4H-SiC, Be(Si)-Ti(Si) complex, 4H polytype, charge 0, spin 1, on the hexagonal site of Si and the quasi-cubic site of Si, about Cs symmetry, nucleus: Ti with 4 C at 1.99 to 2.06 Å, part of the defect, 4.33 Å from the atom with the most spin / r²SCAN on HSE06 geometries / Voronoi spin population of the atom: 0.098 electrons